With r2SCAN, we obtain for RhIn$_{3}$ in P4$_{2}$/mnm a T$_{c}$ using a Morel–Anderson pseudopotential μ* of 0.10 of 0.40 K and a T$_{c}$ using a Morel–Anderson pseudopotential μ* of 0.16 of 0.00 K.
With PBEsol + spin-orbit coupling, we obtain for TiNiIr in P6$_{3}$/mmc a T$_{c}$ using a Morel–Anderson pseudopotential μ* of 0.10 of 0.22 K and a T$_{c}$ using a Morel–Anderson pseudopotential μ* of 0.16 of 0.00 K.
With r2SCAN, we obtain for indium bismuthide in P4/nmm a T$_{c}$ using a Morel–Anderson pseudopotential μ* of 0.10 of 0.70 K and a T$_{c}$ using a Morel–Anderson pseudopotential μ* of 0.16 of 0.22 K.
Calculations on NiBi2 in C2/m with r2SCAN yield a T$_{c}$ using a Morel–Anderson pseudopotential μ* of 0.10 of 1.2 K and a T$_{c}$ using a Morel–Anderson pseudopotential μ* of 0.16 of 0.40 K.
Calculations on ThAs in Fm-3m with r2SCAN yield a T$_{c}$ using a Morel–Anderson pseudopotential μ* of 0.10 of 0.55 K and a T$_{c}$ using a Morel–Anderson pseudopotential μ* of 0.16 of 0.00 K.
Calculations on B2 W$_{0.5}$Mo$_{0.5}$ with PBEsol + spin-orbit coupling yield a T$_{c}$ using a Morel–Anderson pseudopotential μ* of 0.10 of 0.33 K and a T$_{c}$ using a Morel–Anderson pseudopotential μ* of 0.16 of 0.00 K.
Calculations on FeCoAl$_{12}$ in Amm2 with r2SCAN yield a T$_{c}$ using a Morel–Anderson pseudopotential μ* of 0.10 of 0.56 K and a T$_{c}$ using a Morel–Anderson pseudopotential μ* of 0.16 of 0.00 K.
Calculations on Cr3Si-type Nb$_{3}$Sb with r2SCAN yield a T$_{c}$ using a Morel–Anderson pseudopotential μ* of 0.10 of 0.39 K and a T$_{c}$ using a Morel–Anderson pseudopotential μ* of 0.16 of 0.00 K.
Calculations on Y$_{2}$B$_{3}$C$_{2}$ in Cmmm with r2SCAN yield a T$_{c}$ using a Morel–Anderson pseudopotential μ* of 0.10 of 6.0 K and a T$_{c}$ using a Morel–Anderson pseudopotential μ* of 0.16 of 2.1 K.
With r2SCAN, we obtain for LaPd in Cmcm a T$_{c}$ using a Morel–Anderson pseudopotential μ* of 0.10 of 0.73 K and a T$_{c}$ using a Morel–Anderson pseudopotential μ* of 0.16 of 0.17 K.
With r2SCAN, we obtain for B11 TiAu in P4/nmm a T$_{c}$ using a Morel–Anderson pseudopotential μ* of 0.10 of 0.00 K and a T$_{c}$ using a Morel–Anderson pseudopotential μ* of 0.16 of 0.00 K.
Calculations on BaBi$_{3}$ in Pm$\bar{3}$m with PBEsol + spin-orbit coupling yield a T$_{c}$ using a Morel–Anderson pseudopotential μ* of 0.10 of 5.5 K and a T$_{c}$ using a Morel–Anderson pseudopotential μ* of 0.16 of 4.2 K.